LaPtH₅ (space group C2/c) by DFT-r2SCAN → ω_p 1.61 eV, √⟨v_F²⟩ 3.44 ×10⁵ m/s, λ × ρ_0 74.5 ×10⁻¹⁶ Ω m², lowest Drude plasma frequency 1.18 eV, maximum plasma frequency 2.10 eV, resistivity × MFP along the best axis 61.5 ×10⁻¹⁶ Ω m²
Pd₃As₂ (space group Ibam) by DFT-r2SCAN → ω_p 4.52 eV, √⟨v_F²⟩ 5.91 ×10⁵ m/s, λ × ρ_0 15.9 ×10⁻¹⁶ Ω m², lowest Drude plasma frequency 4.06 eV, maximum plasma frequency 5.07 eV, resistivity × MFP along the best axis 13.2 ×10⁻¹⁶ Ω m²